Computed values

crystal  symmetry  system  method  result
K2TaAlO6  Fm-3m, cubic  under uniaxial strain of -3% in the [001] direction  DFT (r2SCAN)  mass density 5.413 g/cm³; mean nearest-neighbour distance 2.067 Å; smallest first-neighbour distance of potassium 2.731 Å; largest K–ligand distance in the first coordination shell 2.782 Å; mean transverse strain ε_trans 0.741 %
okayamalite (Ca2B2SiO7)  -  +2% axial strain along [100] at fixed cross-section  GW (G₀W₀@PBEsol)  theoretical band gap 8.11 eV
BaMoAsO6  P-31c  -  hybrid DFT (HSE06)  net magnetic moment μ 0.11 μB per atom
Pb4SnSeTe4  I4/mmm, tetragonal  -  GFN1-xTB (tight binding)  stiffness matrix element C44 15.74 GPa; isotropic Poisson ratio (VRH) 0.282; polycrystalline P-wave velocity 4.241 km s⁻¹; transverse elastic wave velocity in the polycrystal 2.337 km s⁻¹; Debye temperature derived from elastic moduli 253.8 K
RbKSc2P2O  I4mm, tetragonal  -  SevenNet-l3i5 (machine-learned potential)  arithmetic mean of the Voigt and Reuss shear moduli 20.61 GPa; Hill Young's modulus EH 49.11 GPa; stiffness matrix element C11 112.7 GPa; stiffness matrix element C12 51.45 GPa; stiffness matrix element C13 7.69 GPa; stiffness matrix element C33 12.04 GPa
K2NaGeOF5  I4mm, tetragonal  +2.25% biaxial strain parallel to (110)  QSGW  theoretical band gap 8.61 eV
Pd7Ge  Fm-3m, cubic  +1.2% biaxial strain parallel to (001)  DFT (PBEsol)  density of states within about 0.2 eV of the Fermi energy 1.295 states/eV per atom; strain energy Es 1.494 meV atom⁻¹; ⟨σ∥⟩ (tension positive) 1.440 GPa
L12 YPd3  Pm-3m  -  DFT (PBEsol)  density of states within about 0.2 eV of the Fermi energy 0.546 states/eV per atom; Fermi velocity averaged over the Fermi surface 4.195 10⁵ m/s; arithmetic mean of the Voigt and Reuss shear moduli 63.51 GPa; Hill Young's modulus EH 166.6 GPa; stiffness matrix element C11 206.7 GPa; stiffness matrix element C12 117.3 GPa